DFT-r2SCAN gives the F-decorated V_As near the interface between Al₂O₃ and cation-terminated In₀.₅Ga₀.₅As(001) (2.0 Å into the In0.5Ga0.5As from interface 1, the upper cation-terminated (001) face of In0.5Ga0.5As against Al2O3) (remark: one site in one model; includes a wider rearrangement of the stack; not checked against measurements) a passivation reaction energy (negative if exothermic) exchanging atoms with F2 molecules (Fermi level at mid-gap of In0.5Ga0.5As) of -3.78 eV and a passivation reaction energy (negative if exothermic) from HF, releasing 1/2 H2 (Fermi level at mid-gap of In0.5Ga0.5As) of -0.97 eV. DFT-HSE06 predicts that a Si dangling bond (backed by two Si and one O) with added F near the interface of Al-doped HfO2/SiO2 on Si(001) (0.6 Å into the Si from interface 1, the upper (001) face of Si against SiO2) (remark: one site in one model; the site was built around H, so may be tight; a lower structure may be missing; not checked against measurements) has a passivation reaction energy (negative if exothermic) exchanging atoms with F2 molecules (Fermi level at mid-gap of Si) of -5.38 eV and a passivation reaction energy (negative if exothermic) from HF, releasing 1/2 H2 (Fermi level at mid-gap of Si) of -2.47 eV.